Simulation summary

Formula; Space group; System; Theory; Remark; Result
Mg/W co-doped orthorhombic Pbcn HfO2 with 3.12% Mg and 3.12% W on the cation sites; -; zero stress, one Hf30MgWO64 special quasirandom structure (SQS); r²SCAN+rVV10; -; volume per cation site 36.26 Å³
thermal ALD of ruthenium on Ru(10-11) with bis(ethylcyclopentadienyl)ruthenium as the precursor and HCOOH as the co-reactant; -; doses: 10 Pa for 2 s then 100 Pa for 10 s, with 5 s purges; a mean-field microkinetic model on optB88-vdW//rev-vdW-DF2 (worse than guessing on published processes); "this model missed its lab check; the model has no sink for the precursor's carbon, so any that stays limits growth; no growth of Ru, with solid C favoured; that may be false, as this functional puts deposition too far uphill"; "net Ru growth per cycle (100 °C) 0.00 atoms/nm²; net Ru growth per cycle (200 °C) 0.00 atoms/nm²"
amorphous indium gallium zinc oxide with an atomic ratio of In:Ga:Zn = 1:4:1; -; "In atom (neighbours O at 2.05, 2.06, 2.06, 2.27 and 2.57 Å; H at 2.20 Å; nearest metal Ga at 3.18 Å; 2.2 Å from the defect) at an O vacancy holding one H (charge 0; as H on metal; the missing O was bonded to 1 In and 2 Ga; nearest metals Ga at 1.7 Å, Ga at 1.9 Å, In at 2.4 Å, Ga at 3.4 Å and Zn at 3.5 Å)"; r2SCAN meta-GGA; "not checked against measurements; a learned potential made the glass; it may ionize in a larger cell; this method's Ga and In couplings were 30 to 70% too small in two measured radicals; the isotropic part lacks core polarization; this form is never the stable one in HSE06"; "isotropic ¹¹⁵In hyperfine coupling 278 MHz; principal ¹¹⁵In hyperfine value (smallest in size) 267 MHz; principal ¹¹⁵In hyperfine value (middle in size) 267 MHz; principal ¹¹⁵In hyperfine value (largest in size) 301 MHz"
polar orthorhombic (Pca21) ZrO2 with Al on 6.25% of the cation sites and Ta on 6.25% of the cation sites; -; biaxially strained (-2%) (001) film, single Zr28Al2Ta2O64 SQS, coherent polarization reversal through the tetragonal structure; r2SCAN meta-GGA; not checked against measurements; "switching barrier 38.0 meV per formula unit; energy of the reversed state relative to the start, with the dopants left in place 2.4 meV per formula unit; spontaneous polarization (half the charge switched along c) 54.3 μC/cm²"
diamond cubic Si; Fd-3m, cubic; Bi_Si–Si_i pair, net magnetization 1 μB (q = +2), 0 μB (q = +1), metastable geometry for q = +2; r2SCAN meta-GGA; "one charge is never the lowest (negative U); the pair isn't bound at some charges; one vibration describes it poorly; from an extrapolated curve; such values missed their lab check"; Huang Rhys factor (charge +1, from the geometry of charge +2) 22
transition state of the gas-phase ligand exchange Ni(Me-amd)2 + AlH3 → NiH(Me-amd) + AlH2(Me-amd); -; "triplet path, step 2 of 2; Me-amd: N,N'-dimethylacetamidinate"; ωB97X-D3(BJ); -; "Ni-N distance (bond that the reaction breaks) 2.25 Å; Ni-N Mayer bond order (bond that the reaction breaks) 0.22; Al-H distance (bond that the reaction breaks) 1.76 Å; Al-H Mayer bond order (bond that the reaction breaks) 0.59; Ni-H distance (bond that the reaction forms) 1.71 Å; Ni-H Mayer bond order (bond that the reaction forms) 0.39"
4H-SiC; P63mc, hexagonal; Cl_C–Ti_Si pair, 4H polytype, charge +2, spin 1/2, on the quasi-cubic site of C and the quasi-cubic site of Si, about Cs symmetry, nucleus: Si with 4 C at 1.85 to 1.94 Å, 2.67 Å from the atom with the most spin, mean of 2 alike; DD-PBE0 on HSE06 geometries; -; net spin on the atom (in its Voronoi cell) 0.021 electrons
pristine rutile SnO2(110) after adsorption of 1.6 HF/nm²; -; reaction HF(g) → HF(surface, split or whole), surface area of 1.29 nm² per cell; RPBE//r²SCAN+rVV10; "not checked against measurements; sensitive to the slab's thickness"; "mean reaction energy (from zero up to this coverage) -1.51 eV; mean reaction energy (from 0.8 per nm² up to this coverage) -1.52 eV"
ZnInGaO4; R3m, rhombohedral; La_In, ordered approximant, zero net defect charge; HSE06 (partly with r²SCAN force constants) + T-matrix; "not checked against measurements; the real, disordered material conducts heat much less well"; lowest resonant phonon-scattering frequency (sharp or broad, from the scattering phase shifts) 1.8 THz
Al(C2H5)3* → Al(C2H5)2* + C2H5* step on Al-terminated RuAl(100) already holding 1.9 PF3* per nm²; -; in-plane cell area 1.07 nm²; harmonic transition-state theory on optB88-vdW//rev-vdW-DF2; "the same calculation in rev-vdW-DF2 missed its lab check on clean surfaces' barriers; no saddle, and the path may rise further; may be too fast, as any rise to the separated fragments isn't counted"; log10 of the reaction probability per collision from the gas (300 °C, if the layer doesn't block it) 0.0
amorphous InGaO_x (In/Ga = 1/5); -; "In atom (neighbours O at 2.05, 2.06, 2.08, 2.12 and 2.57 Å; nearest metal In at 3.04 Å; 2.8 Å from the defect) at an O vacancy with one H 2.8 Å away (charge 0; as H on metal; the missing O was bonded to 1 In and 2 Ga; the metals nearest to the vacant site are Ga at 2.1 Å, In at 2.2 Å, Ga at 2.6 Å, In at 2.8 Å and Ga at 3.2 Å)"; HSE06 on r²SCAN geometries; "a learned potential made the glass; this form is never the stable one in HSE06"; "net s spin on the atom (in its PAW sphere) 0.022 electrons; net p spin on the atom (in its PAW sphere) 0.014 electrons; net d spin on the atom (in its PAW sphere) 0.010 electrons"
SiH3N(CH3)2* → N(CH3)2* + SiH3* step on Si-terminated NbSi2(10-12) already holding 3.9 CH3O* per nm²; -; in-plane cell area 1.53 nm²; optB88-vdW//rev-vdW-DF2; "the same calculation in rev-vdW-DF2 missed its lab check on clean surfaces' barriers; only an estimate, as no saddle converged; further bonds break past the saddle"; "energy of the transition state relative to the gas-phase reactant -0.91 eV; energy of the transition state less that on the clean surface, both relative to the gas 0.30 eV"
perovskite compound KNbO3; -; (111) epilayer, in-plane strain -2%, space group R3m, pseudocubic a ≤ b ≤ c, monodomain, strain clamped, T = 0 K; DFT (PBEsol); "the same calculation in r2SCAN+rVV10 missed its lab check; the cell is polar, so this may be a frozen ferroelectric's response"; "lowest principal static permittivity 42.8; middle principal static permittivity 62.8; highest principal static permittivity 62.8"
amorphous InGaO_x (In/Ga = 3/1); -; "O atom (neighbours Ga at 1.93 Å (which has 4 O), In at 2.20 Å (5 O), In at 2.37 Å (5 O), In at 2.42 Å (6 O); 3.18 Å from the defect) at an O vacancy (charge 0; the missing O was bonded to 2 In and 2 Ga; nearest metals Ga at 1.7 Å, In at 2.3 Å, Ga at 2.4 Å, In at 2.5 Å and Ga at 3.5 Å), 1 eV line broadening, absolute energy scale set by the measured peak of ZnO"; LAK with a full core hole on r²SCAN geometries; "not checked against measurements; a learned potential made the glass; the structure isn't a minimum in HSE06; it may ionize in a larger cell"; "peak cross-section of the O K-edge absorption (1st of 2 peaks) 1.54 Mb; peak cross-section of the O K-edge absorption (2nd of 2 peaks) 0.66 Mb"
clean a-HfO2 slab; -; "surface O atom (bonded to H and 2 Hf; 0.5 Å below the adsorbate-free surface's top heavy atom) beside reacted HBr (split into Br (on Hf) and H (on O)), θ = 0.84 nm⁻²"; HSE06 ΔSCF on r²SCAN+rVV10 geometries; "its lab check passed, but had no case like this; one small patch, and a learned potential made the glass; other products may be lower"; "core-level O 1s binding energy (from the vacuum level of the adsorbate-free surface, calibrated to one measured line) 537.17 eV; core-level O 1s binding-energy shift (relative to the substrate's own line) 1.55 eV"
alpha-GaN; -; Sn_Ga–H_i pair, net magnetization 0 μB (q = +2), 1 μB (q = +1), metastable geometry for q = +2; r2SCAN meta-GGA; "one charge is never the lowest (negative U); the pair isn't bound at some charges; one vibration describes it poorly; such values missed their lab check"; "Huang Rhys factor (charge +2, from the geometry of charge +1) 30; effective phonon energy (charge +2, along the +2/+1 configuration coordinate) 41 meV; effective phonon energy (charge +1, along the +2/+1 configuration coordinate) 49 meV"
C; Fd-3m; S on C's site next to interstitial H, charge +1, C3v symmetry, atom: the defect's H, with 1 S as neighbours; r2SCAN meta-GGA; -; "on-site force constant (stiffest axis, with all other atoms held) 36.3 eV/Å²; on-site force constant (middle axis, with all other atoms held) 13.9 eV/Å²; on-site force constant (softest axis, with all other atoms held) 13.6 eV/Å²; harmonic zero-point energy with H less that with D 125 meV"
clean Mo(110) surface; -; band of the Mo-F stretch of F bonded to Mo and W (4 modes per cell) at the reacting site after the step WF6 → WF5* + F*, in-plane cell area of 1.1 nm²; rev-vdW-DF2; the product may have lower forms; mean length of the stretching bonds 2.214 Å
BaZrO3 (perovskite, 8 f.u.) with 1 In-for-Zr and 1 Ta-for-Zr substitutions; -; lowest-energy ordering found, zero-stress cell, space group P-1, pseudocubic lattice parameters a ≤ b ≤ c, single domain at 0 K under fixed strain; DFT (PBEsol); "the same calculation in r2SCAN+rVV10 missed its lab check; its symmetry isn't settled"; "mean static permittivity 57.1; static permittivity along a 62.0; static permittivity along b 59.5; static permittivity along c 49.9"
ordered Hf0.5Zr0.5O2; Pc, monoclinic; Al_Hf–Ti_Hf pair, ordered alloy, lowest-energy configuration for each charge state; HSE06 hybrid DFT; "the supercell may bias an open shell's anisotropy; not checked against measurements"; "lowest principal value of the elastic dipole (positive if it expands the crystal) (charge -2, Fermi level at the valence band top) -6.4 eV; middle principal value of the elastic dipole (positive if it expands the crystal) (charge -2, Fermi level at the valence band top) -0.4 eV; highest principal value of the elastic dipole (positive if it expands the crystal) (charge -2, Fermi level at the valence band top) 5.7 eV"
4H-SiC:Zn (P63mc, [Zn] = 3.0×10²¹ cm⁻³, 6.25% of Si sites); -; charge-neutral periodic doping, hexagonal site bonded to 4 carbon atoms, cell fixed to the undoped r2SCAN lattice, dopant site symmetry 3m, no spin-orbit interaction; TASK on r²SCAN geometries; "not checked against measurements; another form is close in energy, and other methods may prefer it; its carriers are neither clearly free nor bound; the valence band edge is ill-defined"; "shift on doping of the lowest level into which the valence band edge splits (majority spin) -0.262 eV; spectral weight of the lowest level into which the valence band edge splits (majority spin) 54 %; shift on doping of the second-lowest level into which the valence band edge splits (majority spin) 0.628 eV; spectral weight of the second-lowest level into which the valence band edge splits (majority spin) 38 %"
Si dangling bond (backed by three Si) with P in place of the Si near the interface of nitrided SiO2 on Si(001); -; z = 1.4 Å into Si, with z = 0 at interface 1; HISS; "one site in one model; shallow levels aren't counted"; stable charge across the gap of Si 0.00 e
zincblende Si0.5Ge0.5; F-43m, cubic; Ni_Si, an ordered alloy, charge -2, spin 1, about C3v symmetry, nucleus: Ge with 1 Ni at 2.33 Å and 3 Si at 2.39 to 2.41 Å, 2.33 Å from the atom with the most spin, mean of 3 alike; PBEsol on HSE06 geometries; "not a gapped ground state in this method; the isotropic part lacks core polarization"; "isotropic ⁷³Ge hyperfine coupling a -32.8 MHz; axial ⁷³Ge hyperfine coupling b (A∥ = a + 2b) -3.03 MHz"
bare amorphous Al2O3; -; "Zn atom (in C2H5Zn; bonded to C, and to 2 O of the surface) of reacted ZnEt2 (split into C2H5Zn (on O) and C2H5 (on Al)), coverage 0.90 per nm²"; r²SCAN+rVV10; "one small patch, and a learned potential made the glass; other products may be lower"; "bond length Zn-C 1.93 Å; shortest bond length Zn-O (to the surface) 1.97 Å; longest bond length Zn-O (to the surface) 2.02 Å; height above the adsorbate-free surface's top heavy atom 1.3 Å"